Computed values

| crystal | symmetry | case | method | calculated band gap [eV] |
|---|---|---|---|---|
| Ta₃Nb₂W₅(110) surface | P2/m | 7.1 Å film | DFT-HSE06 | 0.0 |
| Y₈FeGa₂(110) surface | C2/m | 4.8 Å film | HSEsol | 0.0 |